At the r²SCAN level, RuZn7 (Fm-3m) (uniaxial strain ∥ [001]: -1%) shows an atomic volume of 13.7 Å^3/atom.